Computed values

| formula | space group | case | theory | result | lab value |
|---|---|---|---|---|---|
| Ge4Si5C3 | Cm | - | LDA | density of states within about 0.4 eV of the Fermi level 0.289 states/eV per atom | - |
| Ga4NiCo2Ir | R-3m, #166 | - | MACE-MPA-0 (machine-learned potential) | bulk modulus 181 GPa | - |
| GaNiInF6 | P312, #149 | - | HISS | volume 16 Å³/atom | - |
| 15R-SiC | R3m, #160 | +0.8% uniaxial strain parallel to [1-100] | HSE06 | calculated smallest direct gap 4.270 eV | unstrained SiC (3C, F-43m): smallest direct gap = 5.8 eV (X5v-X1c critical point transition, assigned with band calculation, reflectivity) |